DFT results

* Bi₃Pd₆SbSe₄ in Cm: DFT-r2SCAN (remark: doubtful: it includes the strain energy of another functional's geometry) energy of mixing from Pd3Bi2Se2 and Pd3Sb2Se2 in the C2/m structure -8.523 meV/atom